{"compound": "the reaction SiHCH3* → CH3* + SiH* on Si-terminated tetragonal MoSi2(112)", "method": "harmonic transition-state theory on rev-vdW-DF2", "remark": "this method missed its lab check on barriers; the surface itself rearranges", "base-10 logarithm of the per-site reverse rate constant in s⁻¹ at 300 °C and unit coverages": 1.3}
{"compound": "decomposition of surface-bound MoCl5 to surface-bound MoCl4 and Cl on Mo(110) with 23.2 coadsorbed B atoms per nm²", "system": "1.12 nm² cell", "method": "harmonic transition-state theory on RPBE//rev-vdW-DF2", "remark": "an adsorbed state may be short-lived; the saddle is mainly another motion than the bond's breaking; further bonds break past the saddle", "base-10 logarithm of the per-site reverse rate constant in s⁻¹ at 300 °C and unit coverages": -12.1}
{"compound": "elementary step Ti(CH3)2* → Ti(CH2)(CH3)* + H* over the silicon-terminated (021) facet of C49-phase TiSi2 (axis convention a < c < b)", "method": "harmonic transition-state theory on rev-vdW-DF2", "remark": "this method missed its lab check on barriers; the barrier may be far too high, as the path may not begin at the reactant's lowest pose", "base-10 logarithm of the per-site reverse rate constant in s⁻¹ at 300 °C and unit coverages": 4.3}
{"compound": "reaction Ru(cod)(CO)3* + O* → Ru(cod)(CO)2* + CO2* on Ru(0001)", "system": "cod: 1,5-cyclooctadiene", "method": "harmonic transition-state theory on RPBE//rev-vdW-DF2", "remark": "only an estimate, as no saddle converged", "base-10 logarithm of the per-site reverse rate constant in s⁻¹ at 300 °C and unit coverages": 4.2}